Simulation summary

formula & system & method & remark & result \\
\hline
conversion of adsorbed Ti(NH$_3$)Br$_2$ to adsorbed Ti(HBr)(NH$_2$)Br on the N/Ti-terminated TiN(100) surface & - & r2SCAN+rVV10//rev-vdW-DF2 & the same calculation in rev-vdW-DF2 missed its lab check & energy barrier for the surface reaction from the adsorbed initial state 1.75 eV \\
reaction H2* → 2 H* on Si-terminated CoSi2(111) precovered with 16.1 Si per nm² & lateral cell area: 1.12 nm² & optB88-vdW//rev-vdW-DF2 & the same calculation in rev-vdW-DF2 missed its lab check on clean surfaces' barriers & energy barrier for the surface reaction from the adsorbed initial state 0.82 eV; E$_{TS}$ − E(separately adsorbed products) 1.58 eV; transition-state energy relative to the gas-phase reactant 0.77 eV \\
SiClN(CH$_3$)$_2$* dissociation to N(CH$_3$)$_2$* + SiCl* on Mo$_3$Si(110)-Si & - & optB88-vdW//rev-vdW-DF2 & the same calculation in rev-vdW-DF2 missed its lab check & energy barrier for the surface reaction from the adsorbed initial state 0.73 eV \\
the reaction MoO(C6H6)* → Mo(C6H6)* + O* on Mo(111) & - & rev-vdW-DF2 & this method missed its lab check & energy barrier for the surface reaction from the adsorbed initial state 0.75 eV \\
the reaction cyclo[CCCCH(O)CH]* → CCHCH(O)CC* on Ru(10-15) & - & rev-vdW-DF2 & this method missed its lab check & energy barrier for the surface reaction from the adsorbed initial state 0.72 eV \\
*SiCl$_2$OCH$_3$ → *SiClOCH$_3$ + *Cl on NbSi$_2$(10$\bar{1}$2) (Si-terminated) & - & RPBE//rev-vdW-DF2 & the surface itself rearranges & energy barrier for the surface reaction from the adsorbed initial state 0.75 eV \\
reaction Ni(CH3CH(CH3)NC(CH3)NC(CH3)CH3)* → Ni* + CH3CH(CH3)NC(CH3)NC(CH3)CH3* on Ni-terminated δ-Ni2Si(100) (axes b < a < c) & - & r2SCAN+rVV10//rev-vdW-DF2 & the same calculation in rev-vdW-DF2 missed its lab check & energy barrier for the surface reaction from the adsorbed initial state 0.33 eV \\
reaction Ti(C2H5)CpCl2* → Ti(C2H4)CpCl2* + H* on Al-terminated Al3Ti(110) & - & optB88-vdW//rev-vdW-DF2 & the same calculation in rev-vdW-DF2 missed its lab check; a bond is so stretched that an adsorbate may be little more than its pieces; the barrier may be too low, as DFT didn't follow the whole path; the barrier may be far too high, as the path may not begin at the reactant's lowest pose & energy barrier for the surface reaction from the adsorbed initial state 0.87 eV \\